Simulation summary

KAlTe2 (I-42d)
functional: r²SCAN+rVV10
energy of formation: -0.91 eV per atom

YZnSi (P6_3/mmc)
functional: r2SCAN
energy of formation: -0.72 eV per atom

SmBiAl2Mo2O12 (P2_1)
functional: r2SCAN
energy of formation: -2.60 eV per atom

Nb6IrSi (P-4m2)
functional: r2SCAN
energy of formation: -0.45 eV per atom

Ru2Os4Ir (P6_3/mmc)
functional: r2SCAN
energy of formation: -0.02 eV per atom

Cs3In5F12 (Im-3m)
functional: r²SCAN+rVV10
energy of formation: -2.49 eV per atom

TlGe2Te3 (P-31m)
functional: r²SCAN+rVV10
energy of formation: -0.11 eV per atom

LiVO2 (Cmc2_1)
functional: r²SCAN+U
energy of formation: -2.44 eV per atom

LiGaAlSnSb (R3m)
functional: r²SCAN+rVV10
energy of formation: -0.22 eV per atom

PdGe2O6 (P-31m)
functional: r2SCAN
energy of formation: -1.26 eV per atom

Ag2Mg5Cd3I12Br6 (P321)
functional: r²SCAN+rVV10
energy of formation: -1.02 eV per atom

Sc2Ge5Te9 (P31m)
functional: r²SCAN+rVV10
energy of formation: -0.48 eV per atom

MnAl4C2 (C2/m)
functional: r2SCAN
energy of formation: -0.06 eV per atom

CsCuZnTiSe4 (P2)
functional: HSEsol
energy of formation: -1.07 eV per atom

Hf3VB8 (P6/mmm)
functional: r2SCAN
energy of formation: -0.98 eV per atom

Cd2AsP (P2_1/c)
functional: r²SCAN+rVV10
energy of formation: -0.14 eV per atom